| Formula | System | Functional | Effective coordination number of lanthanum | Average first-shell bond length of La [Å] | Effective coordination number of zirconium | Average first-shell bond length of Zr [Å] | Effective coordination number of molybdenum | Average first-shell bond length of Mo [Å] |
|---|---|---|---|---|---|---|---|---|
| polar orthorhombic ZrO2 (space group Pca2_1) with 12.5% of the cations replaced by La and 6.25% by Mo | σ = 0, single SQS configuration, Zr26La4Mo2O64 | r2SCAN+rVV10 | 6.8 | 2.388 | 6.4 | 2.144 | 4.7 | 1.876 |